Simulation summary

r2SCAN run on ordered Hf0.5Zr0.5O2 (Pc), carbon atom occupying an oxygen lattice site complexed with an yttrium atom occupying a zirconium lattice site (CO–YZr), polar orthorhombic phase, Hf and Zr in alternate (001) planes, charge +2, at a 4-fold site of O, C1 symmetry, local vibrational mode: the 2nd highest of 2, an asymmetric O-C-O stretch (remark: its lab check passed, but had no case like this) finished: wave number within the harmonic approximation = 990 cm⁻¹, harmonic vibrational wavenumber after ¹²C → ¹³C isotopic substitution of the defect's C = 965 cm⁻¹
r2SCAN molecular dynamics run on clean Mo(110) surface after addition of 4.8 F/nm², recoil ejection of MoF2 from the surface, outward-normal kick to the whole MoF2 group incl. shared ligands, 10 Mo-Mo and 4 F-Mo bonds to the surface, Mo 1.37 Å below the highest atom, 0.84 nm² cell, 0 K, single trajectory at 10.04 eV recoil finished: F_restoring on MoF2 at t = 14.84 fs = 5.30 eV/Å, F_restoring on MoF2 at t = 30.23 fs = 4.29 eV/Å, F_restoring on MoF2 at t = 50.04 fs = 2.12 eV/Å, F_restoring on MoF2 at t = 69.48 fs = 2.14 eV/Å, F_restoring on MoF2 at t = 95.64 fs = 1.62 eV/Å, F_restoring on MoF2 at t = 125.06 fs = 1.21 eV/Å
PBEsol (partly with r2SCAN force constants) + T-matrix and Boltzmann transport run on zinc monoxide (ZnO), lead atom occupying a zinc lattice site (PbZn), charge state 0, defect concentration 1×10²⁰ cm⁻³, orientational average (remark: the same calculation in r2SCAN missed its lab check) finished: relative lowering of the 300 K lattice thermal conductivity = 47 %, defect-induced thermal resistivity at 300 K = 19 m K/kW
r2SCAN run on sapphire (aluminum(III) oxide), lanthanum atom occupying an aluminum lattice site complexed with a silicon atom occupying an aluminum lattice site (LaAl–SiAl), minimum-energy configuration at every charge state (remark: the pair may not be bound; the supercell may bias an open shell's anisotropy; not checked against measurements) finished: ∂E^f/∂ε_biax, (001) plane, tensile ε > 0, q = +2, EF = VBM = -330 meV/%, strain derivative of the defect formation energy for uniaxial stress along [100] (tensile strain positive), charge state +2, EF at the VBM, minimum over defect orientations = -125 meV/%, formation energy change per unit tensile strain under [100] uniaxial stress, highest value over orientations, q = +2, EF at the valence band maximum = -102 meV/%
DD-r2SCAN run on bixbyite diindium trioxide, zinc atom occupying an indium lattice site complexed with a vacant indium site (ZnIn–VIn), at In sites with 6 O neighbors (average 2.18 Å) and 6 O neighbors (average 2.19 Å), spin moment 4 μB in the +2 charge state and 3 μB in the +1 charge state (remark: the same atoms are lower as another defect; the spin is unsure; the host itself traps this carrier about as well) finished: trap level Et − Ev (+/2+) = 1.00 eV, trap depth Ec − Et (+/2+) = 2.52 eV
RPBE on rescaled r2SCAN geometries run on orthorhombic molybdenum mononitride (MoN) (Pnma), interstitial boron (B_i), other low-energy geometry: B_N with the ejected host N off-lattice, B–Mo coordination number 6, B offset 0.07 Å from the nearest ideal N site (remark: not checked against measurements) finished: E − E_min, E_min being r2SCAN's most stable B site (1 N neighbours, host N off its ideal sites), without zero-point correction = -0.11 eV
PBEsol ΔSCF on r2SCAN+rVV10 geometries run on NH2- and NH-covered beta-phase Si3N4(0001) (6.0 and 6.0 per nm², respectively), C atom (in C8H21N3Ta; bonded to 3 H and C; one of 5 alike) of the adsorbed product of the step N-Ta(NtBu)(NEt2)2* + NH3 → N-Ta(NtBu)(NH2)(NEt2)* + HNEt2 (earlier: Ta(NtBu)(NEt2)3 binds at N-H and loses NEt2 as HNEt2), adsorbate coverage of 0.67 per nm² (remark: not checked against measurements; the product may have lower forms) finished: core-level C 1s binding-energy shift (relative to C bonded to 3 H and C in gaseous Ta(NtBu)(NEt2)3, C-C 1.53 Å) = -0.70 eV
PBE0-D3(BJ) on r2SCAN+rVV10 geometries run on amorphous Na2Si2O5, one triplet O2 molecule, at one cell's bottleneck, in a ring of 4 Na, 2 Si and 6 O atoms, centred 1.42 Å from the nearest atom of the undisturbed glass, closest contact O to O 2.56 Å (remark: not checked against measurements; a learned potential made the glass; bonds of the glass change; the search can miss sites where the gas takes an electron or reacts) finished: activation energy for permeation, from the gas phase to the top of the easiest path through the glass = 0.91 eV, migration barrier from the lowest-energy site to the highest saddle point on the most favorable path through the glass = 1.08 eV
r2SCAN+rVV10//rev-vdW-DF2 run on CHCCHO* → CHCCH* + O* on Rh(100) (remark: the same calculation in rev-vdW-DF2 missed its lab check) finished: reaction barrier measured from the adsorbed reactant = 1.24 eV, transition-state energy relative to the gas-phase reactant = -3.34 eV
optB88-vdW on rev-vdW-DF2 geometries run on bare RuAl(110), ordered monolayer of the amine C4H11N (R-NH2 → RNH2*, R = butyl), 3.19 molecules per nm², 2 per cell (remark: not checked against measurements; r2SCAN+rVV10's magnetism here may be an artefact; noisy by about 0.05 eV) finished: bare-surface work function Φ0 = 4.92 eV
PBEsol on HSE06 geometries run on aluminium nitride (AlN), boron atom occupying an aluminum lattice site complexed with an oxygen atom occupying a nitrogen lattice site (BAl–ON), charge 0, spin 1/2, about Cs symmetry, nucleus: Al with 4 N at 1.87 to 1.90 Å, 4.82 Å from the atom with the most spin, mean of 2 alike (remark: the isotropic part lacks core polarization) finished: isotropic component of the aluminum-27 hyperfine interaction = 19.7 MHz, ²⁷Al dipolar hyperfine coupling b (A∥ = a_iso + 2b) = 0.74 MHz
r2SCAN run on cubic copper (Cu) (Fm-3m), Al-Co complex formed by replacing two Cu atoms with one Al and one Co, 108-site cell, d_pair = 2.55 Å, site-to-site distance 2.53 Å, 4 host neighbors in common (remark: this method missed its lab check on indium's pairs in Cu and Ag; a lower filling of the d orbitals may be missing) finished: pair binding energy (positive when binding is favorable) = 0.036 eV
PBEsol on r2SCAN geometries run on AuAl2 (Fm-3m), dissolved Ru, rich limits set by the pure elements or spontaneous vacancies, ignoring other compounds (remark: the same calculation in r2SCAN missed its lab check; this route is in doubt) finished: Au-rich equilibrium activation enthalpy of diffusion via V_Al, with its most stable site as the zero of energy = 3.13 eV, activation energy for Al-vacancy-mediated diffusion at equilibrium under Al-rich conditions, referenced to the most stable site = 5.84 eV
r2SCAN run on amorphous In-Ga oxide (In:Ga = 3:1), O atom (bonded to 3 In and 1 Ga at 2.04 to 2.24 Å), defect-free, quenched sample 6 (remark: such values missed their lab check; a learned potential made the glass) finished: ¹⁷O quadrupole coupling C_Q (eQV_zz/h) = -2.55 MHz, quadrupole asymmetry parameter η = 0.85
DD-PBE0 on HSE06 geometries run on β-gallium sesquioxide, indium atom occupying a gallium lattice site complexed with a magnesium atom occupying a gallium lattice site (InGa–MgGa), charge 0, spin 1/2, on the Ga site with 6 O at a mean 2.00 Å and the Ga site with 6 O at a mean 2.00 Å, about C1 symmetry, nucleus: Ga with 6 O at 1.93 to 2.09 Å, 2.09 Å from the atom with the most spin finished: ⁶⁹Ga quadrupolar coupling constant CQ = 20.4 MHz, spin-up minus spin-down electron count in the atom's Voronoi cell = -0.006 electrons
PBE0-D3(BJ)/SMD//B3LYP-D4 run on H3PO4-promoted aqueous-phase hydrolysis of the Si-N linkage in the Si(NH2)3-NHBH2 cluster representing SiBN, 3 additional explicit water molecules, 1 M etchant, associative pathway, not the lowest path found (remark: this method missed its lab check; ωB97M-V's Si-N barriers are far below those from measured etch rates) finished: activation free energy at 25 °C (largest rise from the reactants or any earlier minimum) = 98.4 kJ/mol
r2SCAN+rVV10 run on Si(001)-2×1 with all other surface sites capped by H, band of the Ge-H stretch of GeH bonded to Cl and two Si (one mode per cell) at the reacting site before the step Cl* + H* → HCl(g) (with one atom from each of two neighbouring top atoms that aren't dimerised (GeH-Cl and GeH-H); each site atom also has an outer H), slab model with a cell area of 2.4 nm² (remark: not checked against measurements) finished: infrared intensity I⊥ (per cell, field perpendicular to the surface plane) = 0.2 km/mol
rev-vdW-DF2 run on cleavage of SiH2I2* into SiH2I* and I* on NiSi(111) with Ni/Si termination and 5.2 preadsorbed I per nm², periodic surface cell of 1.16 square nanometres (remark: this method missed its lab check on clean surfaces' barriers; the layer rearranges into a higher form than its reference, and a lower one may exist; an adsorbed state may be short-lived; the surface itself rearranges) finished: transition-state energy relative to the separately adsorbed products = 1.25 eV
r2SCAN+rVV10 run on one Sn atom on suspended single-layer 1T-HfSe2 with a closest-spaced pair of V_Se, one per face, at the lowest-energy site finished: out-of-plane distance from the centre plane of the sheet = 1.89 Å, Bader charge on the Sn atom = -0.73 e, shortest tin–hafnium distance = 2.81 Å
RPBE on r2SCAN geometries run on hexagonal dipalladium silicide (Pd2Si) (P-62m), titanium diffusing by the vacancy mechanism, at a Pd lattice site with a paired Pd vacancy, rich limits bounded by the pure elements or by spontaneously forming vacancies, no competing compounds included (remark: the same calculation in r2SCAN missed its lab check; diffusion in real samples may be far faster) finished: activation energy of diffusion with equilibrium vacancies, Pd-rich = 2.64 eV, activation energy of diffusion with equilibrium vacancies, Si-rich = 1.65 eV
optB86b-vdW run on bilayer of WSiGeN4 (N-Si-N-W-N-Ge-N from the bottom) on WSi2N4 in AbBcBbA BaAcAaB stacking, stacking listed bottom to top, anions in uppercase, layers strained to a common in-plane lattice constant (remark: not checked against measurements) finished: perpendicular distance between facing atomic planes of neighbouring layers = 2.867 Å, Δφ (electrostatic potential in vacuum, above minus below) = -542.9 mV, frequency of the shearing vibration between rigid layers = 20.9 cm⁻¹, rigid-layer breathing mode frequency = 28.3 cm⁻¹
r2SCAN run on cubic tantalum(III) nitride (TaN) (Fm-3m), brittle cleavage parallel to the (100) crystallographic plane, stepped cleavage surface, 3.11 Å × 6.22 Å surface cell (remark: not checked against measurements; in r2SCAN the structure is unstable, or nearly so, even before it's strained; may depend on the slab's thickness; r2SCAN probably overstates the clean faces' magnetism; the clean faces are a reconstruction, which may need heat to form; the slab has begun to turn into another phase) finished: work of cleavage into two relaxed surfaces with the energetically most favourable structure found at the r2SCAN level = 0.965 J m⁻²
r2SCAN on r2SCAN+rVV10 geometries run on bare Ir(111), surface Ir atom (bonded to 9 Ir, and to C and Co of the adsorbate; 0.1 Å above the adsorbate-free surface's top heavy atom) beside the adsorbed product of the step CCTBA → CO* + C11H10Co2O5* (CCTBA dissociates at its Co-C bond), coverage 0.98 per nm² (remark: the product may have lower forms) finished: ground-state q_Bader(Ir) = -0.05 e, atoms-in-molecules (AIM) charge on Ir with the core vacancy present and its charge counted = -0.19 e
r2SCAN run on substitutional fluorine impurity (F_O) in an amorphous oxide of In and Zn in the atomic ratio 1:2, mean across sites (remark: a learned potential made the glass; not checked against measurements; a lower hop is often missed; one hop doesn't show how mobile it is) finished: lowest F hopping barrier, q = +1 = 1.17 eV